## CaZn4Ge3 in P4/mmm, neutral Ge vacancy (8-fold site), 32-atom cell
r²SCAN results
remark: doubtful
electronic density of states near the Fermi level (within about 0.4 eV): 0.231 states/eV per atom

## TaSi3C4 in P3m1, B substituting for C (site 3 of 4), 1 in 16
GGA-PBEsol results
remark: doubtful: the average over energy may be far from the value at the Fermi level itself, and can even change the other way
electronic density of states near the Fermi level (within about 0.4 eV): 0.225 states/eV per atom

## Nb2CuZn3 in P63/mmc
HSE06 results
electronic density of states near the Fermi level (within about 0.4 eV): 0.639 states/eV per atom

## Al5RhY in P4/mmm, Cd atom occupying an Al lattice site (CdAl) (12-fold site), Cd doping level: 2.5%
r²SCAN results
remark: doubtful: the k-mesh, or the interpolation on it, may be too coarse
electronic density of states near the Fermi level (within about 0.4 eV): 0.242 states/eV per atom

## YLaSbO2 in I4mm, neutral B interstitial defect (B_i), 25-atom host supercell
r2SCAN+SOC results
electronic density of states near the Fermi level (within about 0.4 eV): 0.059 states/eV per atom

## Ta2VFe in P4/mmm, Pt substituting for Fe, 1 in 8
GGA-PBEsol results
electronic density of states near the Fermi level (within about 0.4 eV): 0.812 states/eV per atom
spin polarisation in the vicinity of the Fermi level: 8.37 %
largest on-site spin moment: 0.620 μB

## HfTiNi2Cu2In2 in P-4m2, Sn substituting for In (site 1 of 2), 1 in 8
HSE06 results
electronic density of states near the Fermi level (within about 0.4 eV): 0.285 states/eV per atom

## WHg2TlF6 in Immm, S substituting for F (site 1 of 2), 1 in 18
r²SCAN results
electronic density of states near the Fermi level (within about 0.4 eV): 0.765 states/eV per atom

## AuCdTi2 in P21/m
GGA-PBEsol results
electronic density of states near the Fermi level (within about 0.4 eV): 0.753 states/eV per atom

## HfCrAs in P31m, Mo substituting for Cr, 1 in 9
SOGGA results
electronic density of states near the Fermi level (within about 0.4 eV): 0.713 states/eV per atom

## Ti2MoCo in Fm-3m, Hf substituting for Ti, 1 in 16
LDA results
electronic density of states near the Fermi level (within about 0.4 eV): 0.948 states/eV per atom

## Pt3Au in Pm-3m
r²SCAN results
electronic density of states near the Fermi level (within about 0.4 eV): 1.015 states/eV per atom
G_H: 54.44 GPa
E_Hill: 151.8 GPa
Poisson's ratio (Voigt–Reuss–Hill average): 0.394
longitudinal wave speed c_L in a polycrystal: 3.903 km/s
isotropic aggregate V_S: 1.629 km/s

## Sr9YAg4Zn2 in Cm, far pair
vdW-DF-cx results
electronic density of states near the Fermi level (within about 0.4 eV): 0.885 states/eV per atom

## Ti2CaO4 in Cmcm, Cl atom occupying an O lattice site (ClO) (next to 2 Ca and 3 Ti), sublattice concentration 1/24
r2SCAN+rVV10 results
electronic density of states near the Fermi level (within about 0.4 eV): 0.421 states/eV per atom

## Nb4W2Mo3 in P-3m1, Hf substituting for Nb (14-fold site), 1 in 16
optB88-vdW results
remark: doubtful: the average over energy may be far from the value at the Fermi level itself, and can even change the other way
electronic density of states near the Fermi level (within about 0.4 eV): 0.613 states/eV per atom

## Bi3La8Te4Se in R-3m
BEEF-vdW results
electronic density of states near the Fermi level (within about 0.4 eV): 0.720 states/eV per atom